Calculated properties

gaseous YCl2(NMe2), name: dichloro(dimethylamido)yttrium by ωB97X-D3(BJ) => center–ligand internuclear distance R(Y–Cl) 2.470 Å, d(Y–N) 2.091 Å, angle Cl-Y-Cl 128 degrees, Cl–Y–N angle 116 degrees